pristine monoclinic ZrO2(-111), Cl atom (bonded to Al, and to Zr of the surface; one of 2 alike) of intact adsorbed AlCl3, areal coverage of 0.75 per square nanometer / HSE06 ΔSCF on r²SCAN+rVV10 geometries (remark: its lab check passed, but had no case like this; at best metastable, as a reacted form is lower) / E_B(Cl 2p3/2) (adsorbate-free surface E_vac = 0, calibrated to one experimental line) 204.37 eV
clean Al(111), Cl atom (in Cl3W; bonded to W, and to Al of the surface; one of 3 alike) of the adsorbed product of the step WCl4* → WCl3* + Cl* (earlier: WCl5 dissociates at its bond to Cl), areal coverage of 0.91 per square nanometer / PBEsol ΔSCF on r²SCAN+rVV10 geometries (remark: its lab check passed, but had no case like this; the product may have lower forms) / E_B(Cl 2p3/2) (E_F = 0, calibrated to one experimental line) 199.03 eV